First-principles data

β-Ga₂O₃, Fe–Li complex (Fe_Ga–Liᵢ), charge +1, spin 5/2, on the Ga site with 6 O at a mean 2.00 Å, about C1 symmetry, nucleus: Fe with 6 O at 1.94 to 2.15 Å, part of the defect and with the most spin / DD-PBE0 on HSE06 geometries (remark: transition-metal guests' couplings missed their lab check; the orbital term is left out, and may be large) / ⁵⁷Fe Fermi contact coupling: -21.1 MHz / anisotropic ⁵⁷Fe hyperfine coupling constant b (A∥ = a + 2b): 0.09 MHz